Simulation summary

Formula  Symmetry  System  Theory  Remark  Result
Y6PdBr10  No. 2  free carriers (electrons)  r2SCAN with spin–orbit coupling  The undoped crystal's own electrons and holes change the coefficient by 10 μV/K or more up to 10¹⁹ per cm³ at 600 K and up to 10²⁰ at 900 K, and the second set's often at heavier doping and lower temperature too. Those values hang on the gap, and on giving electrons and holes the same relaxation time. r2SCAN usually makes a gap too narrow. HSE06 gives these bands a gap of 0.72 eV  Seebeck coefficient S at T = 300 K and doping concentration 1e+18 cm⁻³ -519 uV/K; Seebeck coefficient S at T = 300 K and doping concentration 1e+19 cm⁻³ -326 uV/K; Seebeck coefficient S at T = 300 K and doping concentration 1e+20 cm⁻³ -164 uV/K; Seebeck coefficient S at T = 300 K and doping concentration 1e+21 cm⁻³ -48 uV/K
Y2MnSe4  No. 227  -  r2SCAN+rVV10  without LO-TO splitting  highest Γ-point phonon frequency 238 1/cm
melilite-type Na2ZnV2O7  -  hole carriers  HSE06 with spin–orbit coupling  -  Seebeck coefficient S at T = 300 K and doping concentration 1e+18 cm⁻³ 688 uV/K; Seebeck coefficient S at T = 300 K and doping concentration 1e+19 cm⁻³ 489 uV/K; Seebeck coefficient S at T = 300 K and doping concentration 1e+20 cm⁻³ 292 uV/K; Seebeck coefficient S at T = 300 K and doping concentration 1e+21 cm⁻³ 111 uV/K
manganese(II) selenate (MnSeO4)  No. 63  at 300 K  r2SCAN+U  -  cutoff frequency for 50% of the phonon heat transport in 100 nm grains 77 1/cm; cutoff frequency for 90% of the phonon heat transport in 100 nm grains 196 1/cm
ZrTiMoO6  No. 7  -  r2SCAN+U  -  average on-site force constant of Zr 300 N/m; average on-site force constant of Ti 283 N/m; average on-site force constant of Mo 396 N/m; average on-site force constant of O 201 N/m
Sr2InAlO5  No. 36  at 300 K  r²SCAN  -  lattice thermal conductivity 4.7 W/m·K; isotopically pure lattice thermal conductivity 4.7 W/m·K; polycrystalline lattice thermal conductivity (100 nm grain size) 3.5 W/m·K; lattice thermal diffusivity (D_lat) 2.0 mm²/s; constant-volume heat capacity 2.39 MJ/(m³ K); heat-capacity-weighted anharmonic linewidth-to-frequency ratio in percent 2.3
SbP3O9  No. 9  -  r²SCAN  signs depend on the cell's orientation  Pockels coefficient r33 -4.27 pm/V; Pockels coefficient r11 4.02 pm/V; Pockels coefficient r31 2.89 pm/V; Pockels coefficient r21 2.60 pm/V; Pockels coefficient r53 1.39 pm/V; Pockels coefficient r62 1.27 pm/V
Mg2NiH4  C2/c  -  r2SCAN with spin–orbit coupling  -  S (undoped, 900 K) -422 uV/K